PtNiSi2 (P4mm) by r2SCAN → density of states within about 0.2 eV of the Fermi energy 0.236 states/eV per atom, average Fermi velocity 6.004 10⁵ m/s